1. YAg₃Te₃ (R3̄): G₀W₀@r2SCAN (with r2SCAN's spin-orbit coupling added) calculated direct bandgap E_g,dir (G0W0 with SOC) 1.68 eV, calculated G0W0+SOC direct–fundamental gap difference 0.00 eV
2. TaON (C2/m): G₀W₀@r2SCAN (with r2SCAN's spin-orbit coupling added) calculated direct bandgap E_g,dir (G0W0 with SOC) 3.69 eV, calculated G0W0+SOC direct–fundamental gap difference 0.20 eV
3. barium perrhenate (BaRe₂O₈) (P3̄): G₀W₀@r2SCAN (with r2SCAN's spin-orbit coupling added) calculated direct bandgap E_g,dir (G0W0 with SOC) 7.73 eV, calculated G0W0+SOC direct–fundamental gap difference 0.03 eV
4. barium metatantalate (BaTa₂O₆) (P4/mmm): G₀W₀@r2SCAN (with r2SCAN's spin-orbit coupling added) calculated direct bandgap E_g,dir (G0W0 with SOC) 4.22 eV, calculated G0W0+SOC direct–fundamental gap difference 0.34 eV
5. MgBe₂Al₂N₄ (P3̄m1): G₀W₀@r2SCAN calculated direct bandgap E_g,dir (G0W0 with SOC) 4.89 eV, calculated G0W0+SOC direct–fundamental gap difference 0.08 eV
6. BSO₄F (R3): G₀W₀@r2SCAN calculated direct bandgap E_g,dir (G0W0 with SOC) 11.40 eV, calculated G0W0+SOC direct–fundamental gap difference 0.09 eV
7. Zr₃SnO₈ (Pmmm): G₀W₀@r2SCAN (with r2SCAN's spin-orbit coupling added) calculated direct bandgap E_g,dir (G0W0 with SOC) 4.58 eV, calculated G0W0+SOC direct–fundamental gap difference 0.00 eV
8. PtHfS4 (R-3m): G₀W₀@r2SCAN (with r2SCAN's spin-orbit coupling added) calculated direct bandgap E_g,dir (G0W0 with SOC) 2.43 eV, calculated G0W0+SOC direct–fundamental gap difference 0.60 eV
9. Hf₂TiO₆ (P2₁/c): G₀W₀@r2SCAN (with r2SCAN's spin-orbit coupling added) calculated direct bandgap E_g,dir (G0W0 with SOC) 5.23 eV, calculated G0W0+SOC direct–fundamental gap difference 0.02 eV
10. CsKI₂ (P4/mmm): G₀W₀@r2SCAN (with r2SCAN's spin-orbit coupling added) calculated direct bandgap E_g,dir (G0W0 with SOC) 5.97 eV, calculated G0W0+SOC direct–fundamental gap difference 0.00 eV
11. LaAuO2 (R-3m): G₀W₀@r2SCAN (with r2SCAN's spin-orbit coupling added) calculated direct bandgap E_g,dir (G0W0 with SOC) 3.94 eV, calculated G0W0+SOC direct–fundamental gap difference 0.17 eV
12. Ga2O3 (Cmc21): G₀W₀@r2SCAN (with r2SCAN's spin-orbit coupling added) calculated direct bandgap E_g,dir (G0W0 with SOC) 5.40 eV, calculated G0W0+SOC direct–fundamental gap difference 0.00 eV